transition-state theory on RPBE//r2SCAN+rVV10 run on Si(100)(2×1)-Cl, one Cl atop each dimer atom, etch step Cl2(g) → Cl (held as an anion, near the surface but with no covalent bond to it) + Cl (on the site's own Si and its neighbour Si), with the surface's Si-Si (the named bond) parted (the first reaction of Cl2 near the Si-Si dimer bond of (*Ge)2(*SiCl)SiCl; Ge in place of two of the site's Si neighbours), lateral cell area of 1.18 nm² (remark: r2SCAN+rVV10 missed its lab check on barriers; another bond may react more easily) finished: log10 of the rate of crossing the barrier in s⁻¹ (from the gas at 1 Torr, per free site, 25 °C) = -19.8, log10 of the rate of crossing the barrier in s⁻¹ (from the gas at 1 Torr, per free site, 250 °C) = -10.2, log10 of the rate of crossing the barrier in s⁻¹ (from the gas at 1 Torr, per free site, 600 °C) = -5.0